DFT results

formula; symmetry; method; result; lab value
Cr2GaGe; P4/nmm; r²SCAN; "density 6.69 g/cm³; energy above competing phases 66 meV/atom; cohesive energy 3.43 eV/atom; states at Fermi level 0.26 per eV per atom"; -
WMoN4; Pmmn; r²SCAN; "density 9.81 g/cm³; cohesive energy 5.85 eV/atom"; -
Ag2HfO3; P2_12_12_1; r²SCAN; "density 8.13 g/cm³; energy above competing phases 36 meV/atom; cohesive energy 5.38 eV/atom"; -
MgAl3O; P4/nmm; r²SCAN; "density 2.97 g/cm³; energy above competing phases 35 meV/atom; cohesive energy 4.22 eV/atom; states at Fermi level 0.23 per eV per atom"; -
Cu2FeAlO5; Pna2_1; r2SCAN+U; "density 5.47 g/cm³; energy above competing phases 83 meV/atom"; -
V4Ni2C; Fd-3m; r²SCAN; "density 6.90 g/cm³; energy above competing phases -13 meV/atom; cohesive energy 5.46 eV/atom; states at Fermi level 0.44 per eV per atom"; -
InGaO2; Amm2; r²SCAN; "density 6.09 g/cm³; energy above competing phases 43 meV/atom; cohesive energy 4.38 eV/atom; states at Fermi level 0.06 per eV per atom"; -
Gd2TaO5; P63/mmc; r²SCAN; "density 7.73 g/cm³; energy above competing phases 306 meV/atom; cohesive energy 6.99 eV/atom; states at Fermi level 0.09 per eV per atom"; -
SrCaAgF5; P4/nmm; r²SCAN; "density 4.75 g/cm³; energy above competing phases 25 meV/atom; cohesive energy 4.84 eV/atom"; -
BiSb; Pmma; r2SCAN+D4; "density 8.18 g/cm³; energy above competing phases 27 meV/atom; states at Fermi level 0.09 per eV per atom"; BiSb (R-3m): density = 8.392 g/cm³ (284.15 K, specific gravity of Bi-Sb alloy)
KMgIrH6; P3m1; r²SCAN; "density 2.82 g/cm³; energy above competing phases 50 meV/atom; cohesive energy 3.02 eV/atom"; -
SbSiTe4; P-1; r2SCAN+rVV10; "density 5.50 g/cm³; energy above competing phases 14 meV/atom; cohesive energy 3.04 eV/atom"; -